Simulation summary

[rev-vdW-DF2] ReSTe [Cm] (remark: doubtful: it includes the strain energy of another functional's geometry): ΔHf = -0.2 eV per atom
[DFT (PBEsol)] Fe₆GaCd [P4/mmm]: ΔHf = 0.1 eV per atom